{"compound": "SnSi8C", "space_group": "R3m, No. 160", "method": "r²SCAN", "remark": "doubtful: it includes the strain energy of another functional's geometry", "E_f [eV per atom]": 0.3}